We ran HSE06 on KOH·H₂O in P2₁/c and found that its calculated minimum direct band gap is 6.32 eV and its calculated band gap including spin-orbit coupling is 6.29 eV.
We ran HSE06 on CoCs₂Br₄ in P2₁/m and found that its calculated minimum direct band gap is 4.26 eV.
We ran r²SCAN+rVV10 on C₁₄H₁₅NOS in Pc and found that its calculated minimum direct band gap is 3.68 eV.
We ran HSE06 on V₂Zn₄O₉ in P-3c1 and found that its calculated minimum direct band gap is 2.84 eV and its calculated band gap including spin-orbit coupling is 2.83 eV.
We ran HSE06 on VSrLi₃N₃ in R-3 and found that its calculated minimum direct band gap is 3.47 eV and its calculated band gap including spin-orbit coupling is 3.47 eV.
When Ba2BiAlO6 in Fm-3m is calculated with HSE06, the calculated minimum direct band gap is 1.19 eV, the calculated band gap including spin-orbit coupling is 1.23 eV and the calculated smallest same-k valence-to-conduction gap with SOC is 1.23 eV.
When K2CrCl3F in Immm is calculated with HSE06, the calculated minimum direct band gap is 3.36 eV.
We ran r²SCAN+rVV10 on MgCuYTe₃ in P2₁/m and found that its calculated minimum direct band gap is 0.68 eV and its calculated band gap including spin-orbit coupling is 0.49 eV.
We ran HSE06 on AuYCaTe₂Se in Cmcm and found that its calculated minimum direct band gap is 1.33 eV, its calculated band gap including spin-orbit coupling is 1.15 eV and its calculated smallest same-k valence-to-conduction gap with SOC is 1.15 eV.
We ran HSE06 on BiAuOTe in P4/nmm and found that its calculated minimum direct band gap is 0.84 eV, its calculated band gap including spin-orbit coupling is 0.33 eV and its calculated smallest same-k valence-to-conduction gap with SOC is 0.36 eV.
We ran HSE06 on NpNaN₂ in C2/m and found that its calculated minimum direct band gap is 2.95 eV.
When NpCu₂Br₆ in P2₁/c is calculated with HSE06, the calculated minimum direct band gap is 2.32 eV.